formula  symmetry  system  functional  calculated minimum direct energy gap [eV]  measured
MgCd3S2Se2(010) slab  Cm, #8  slab thickness = 6.3 Å  HSE06@PBE  2.769  -
ordered Sn0.5Ge0.5O2(010) slab  Cmmm, #65  slab thickness = 13.1 Å  PBE  0.913  -
In2O3(0001) slab  P3121, #152  slab thickness = 9.8 Å  HSE06+D3(BJ)  1.783  bulk In2O3 (cubic, Ia-3): band gap = 2.8 eV (direct)
hexagonal GeO2(0001) slab  -  slab thickness = 9.6 Å  r2SCAN  4.164  bulk GeO2 (hexagonal, quartz type, P3121): band gap = 6.6 eV